4H-SiC (P63mc) doped with 7.6×10²⁰ cm⁻³ Tl (1.56% of the C sublattice) (periodically repeated neutral dopants, h site coordinated by 4 Si, r2SCAN lattice constants of the pristine host, site symmetry 3m, no SOC) was studied in TASK on r2SCAN geometries (remark: not checked against measurements; another form is close in energy, and other methods may prefer it), where its Ω_cell × rms hole–dopant matrix element M_kk′ for k and k′ 0.59 Å⁻¹ apart at 0.14 eV from the band edge equals 110 eV Å³.